Calculated properties

Ta$_{2}$VN$_{5}$ (P2$_{1}$/m) by r2SCAN => calculated lowest direct bandgap 1.25 eV